First-principles data

transition-state theory on optB88-vdW//r²SCAN+rVV10 (no better than guessing on published processes) run on bare Cu(111) versus amorphous Al2O3 with 7.2 OH per nm², initial uptake of HfCl4 after the inhibitor acetic acid (100 Pa; a layer with a one-molecule gap in each cell wherever it stays), precursor at 10 Pa (remark: r2SCAN+rVV10 missed its lab check on sticking probabilities; first steps on ideal surfaces, not a film's selectivity; one patch of a glass that a learned potential made; the limits are for a further step that takes 1 s or no time; the slab has a lower form; this approach missed its lab check on selectivity; uptake on Al2O3 is rough; uptake on Cu(111) is rough) finished: lower limit of log10 of the uptake rate on Cu(111) over that on Al2O3 (250 °C) = 0.0, lower limit of log10 of the uptake rate on Cu(111) over that on Al2O3 (350 °C) = 2.7, upper limit of log10 of the uptake rate on Cu(111) over that on Al2O3 (250 °C) = 6.4, upper limit of log10 of the uptake rate on Cu(111) over that on Al2O3 (350 °C) = 6.1